Calculated properties

sphalerite (ZnS), Ge on the Zn site (GeZn); HSE06 hybrid DFT; distance from the Ge atom to its nearest neighbour, S (charge +1) 2.38 Å; displacement of the Ge atom from the lattice site (charge +1) 0.05 Å; distance from the Ge atom to its nearest neighbour, S (charge 0) 2.49 Å; displacement of the Ge atom from the lattice site (charge 0) 0.23 Å